When the gas-phase dissociative electron attachment e⁻ + SbBr3 → SbBr2⁻ + Br is calculated with PBE0-D3(BJ)//ωB97X-D3(BJ) (remark: not checked against measurements; a ground state's spin is unsure), the thermochemical onset at 0 K is 0.80 eV.
We ran ωB97M-V//ωB97X-D3(BJ) on the NH2⁺ + MoO2Cl + 2e⁻ fragmentation channel of gas-phase MoO2Cl(NH2) under electron impact (remark: not checked against measurements) and found that its thermochemical onset at 0 K is 14.96 eV.
When the gas-phase dissociative ionization e⁻ + ZrCl3(NMe2) → ZrCl3⁺ + NMe2 + 2 e⁻ is calculated with B2GP-PLYP-D3(BJ)//ωB97X-D3(BJ) (remark: not checked against measurements), the thermochemical onset at 0 K is 11.83 eV.
When the gas-phase dissociative ionization e⁻ + Si(nPr)F2 → SiF2⁺ + nPr + 2 e⁻ is calculated with CCSD(T)//ωB97X-D3(BJ) (remark: not checked against measurements), the thermochemical onset at 0 K is 12.38 eV.
When the gas-phase dissociative electron attachment e⁻ + RhOBr2 → RhOBr⁻ + Br is calculated with PBE0-D3(BJ)//ωB97X-D3(BJ) (remark: not checked against measurements), the thermochemical onset at 0 K is -0.47 eV.
We ran r2SCAN-D4//ωB97X-D3(BJ) on gas-phase negative ion formation via e⁻ + HfF4(C2H4) → HfF3(C2H4) + F⁻ (remark: not checked against measurements) and found that its thermochemical onset at 0 K is 2.67 eV.
When the gas-phase dissociative electron attachment e⁻ + BMe2Cl → BMeCl⁻ + CH3 is calculated with ωB97M-V//ωB97X-D3(BJ) (remark: not checked against measurements), the thermochemical onset at 0 K is 3.87 eV.
When the gas-phase dissociative ionization e⁻ + TiCpBr → TiCp + Br⁺ + 2 e⁻ is calculated with r2SCAN-D4//ωB97X-D3(BJ) (remark: not checked against measurements; a ground state's spin is unsure), the thermochemical onset at 0 K is 16.73 eV.